formula & space group & system & method & result \\
\hline
KZrSe2 & R-3m & - & DFT-PBE & ρ 4.64 g/cc; energy relative to competing phases 14 meV atom⁻¹; cohesive energy of the solid 4.43 eV per atom; DOS at the Fermi level 0.48 per eV per atom \\
double perovskite cesium sodium bismuth chloride & - & - & r2SCAN+rVV10 & effective mass of electrons 0.66 mₑ \\
SiO2: α-quartz with 1 Al, 1 C and 3 H added, and 2 Si removed, in charge state −1, structure 3092d3 & - & - & PBEsol & energy referenced to the starting point 0.58 eV \\
TiC/HfO₂/SiO₂ (t_HfO₂ = 1.8 nm, t_SiO₂ = 0.74 nm, O plane with 3 N) & - & - & LDA & transistor threshold voltage VTH -0.148 V; channel sheet density Ns 13.2 10¹²/cm²; effective work function (EWF) 4.06 eV; ideal work of separation 7.62 J m-2 \\
Zr₂PdH₂ & I4/mmm, tetragonal & - & DFT-PBE & formation energy per atom -0.56 eV per atom \\
Ce₂NiCu & Fm-3m, cubic & - & DFT-r2SCAN & atomic volume 21.4 Å³ per atom \\
bismuth chloride & P-3, trigonal & (0001) slab & r2SCAN+rVV10 & ionization potential (semilocal DFT) 7.48 eV; electron affinity (semilocal DFT) 3.47 eV \\
CsBaInTe₃ & Cmcm, orthorhombic & - & DFT-HSE06 & calculated VBM–CBM gap 1.49 eV \\
Si: the Si(001) surface with 1 Si and 4 H added, structure 84ac94 & - & - & PBEsol & energy referenced to the starting point -0.28 eV \\
ThRh2Ge2 & I4/mmm & (103) surface & r2SCAN+rVV10 & surface energy σ 1.39 J m-2 \\
LaCuS₂ & P2₁/c, monoclinic & (111) slab & r2SCAN+rVV10 & surface energy σ 0.77 J m-2 \\
GaSb containing 10^19.81 Cd atoms/cm³, grown at 450 °C and anion richness 0.75 (0 = anion-poor, 1 = anion-rich) & - & - & HSE (33% exact exchange) defect energies in mass action & log10 hole carrier concentration (cm-3) 19.81; log10 of the compensating charge concentration in cm⁻³ 15.08; solute supersaturation Δμ 0.0620 eV \\